DFT results

We ran transition-state theory on r²SCAN+rVV10 on (diethylamino)trimethylsilane adsorbed on methylated amorphous SiO2 as a model for SiOCH, with 2.8 Si–CH3 nm⁻² and 1.4 OH nm⁻² (1.45 nm² cell, gas at 10 Pa) (remark: not checked against measurements; one patch of a glass that a learned potential made; the slab may have a lower form) and found that its log10 θ_mol,eq (fractional, non-reactive) at 250 °C is -7.0.

We ran transition-state theory on HSE06-D3(BJ)//r²SCAN+rVV10 on tetrakis(dimethylamido)hafnium adsorbed on a full inhibitor layer of methanesulfonic acid (bound by MeSO3H + NH2* → CH3SO3* + NH3; 3.4 per nm²) on amorphous Si3N4 with 4.3×10¹⁴ cm⁻² NH2 and 4.3×10¹⁴ cm⁻² NH (1.16 nm² cell, gas at 10 Pa) (remark: not checked against measurements; one patch of a glass that a learned potential made; the slab has a lower form; with estimated vibrations) and found that its log10 θ_mol,eq (fractional, non-reactive) at 250 °C is -11.9.